## Cu₃Pt₄Mn in Pmmm
DFT-PBEsol results
net magnetic moment μ: 0.50 μ_B/atom

## Mn₂GeSe₄ in I4̄2m
HLE16 results
net magnetic moment μ: 0.00 μ_B/atom

## GaIrRuCr in R3m, +1% uniaxial deformation along [11̄00]
hybrid DFT (HSE06) results
net magnetic moment μ: 0.00 μ_B/atom

## Al₂CoIr₂FeZr₂ in P4̄m2, +1.5% uniaxial deformation along [001]
hybrid DFT (HSE06) results
net magnetic moment μ: 0.12 μ_B/atom

## FeB-type MnB in Pnma, +0.75% biaxial strain in the (010) plane
r2SCAN-L results
net magnetic moment μ: 1.00 μ_B/atom
observed: unstrained MnB (Pnma): saturation moment per atom 0.96 μB (0 K)

## Pt₆TiGe₆ in P6/mmm
hybrid DFT (HSE06) results
net magnetic moment μ: 0.12 μ_B/atom

## Rb2MgMnF6 in Fm-3m, spins ferromagnetic
r2SCAN-L results
net magnetic moment μ: 0.50 μ_B/atom

## NbErPb₂O₆ in Fm3̄m
DFT-PBEsol results
net magnetic moment μ: 0.30 μ_B/atom